r²SCAN gives an O vacancy near the interface of orthorhombic HfO2(100) on amorphous SiO2 (1.8 Å into the orthorhombic HfO2 from interface 1, at a site bonded to 3 Hf) (remark: one site in one model; the same calculation in HSE06 missed its lab check) a thermodynamic transition level (0/-2) with respect to the valence band maximum of orthorhombic HfO$_{2}$ of 4.13 eV.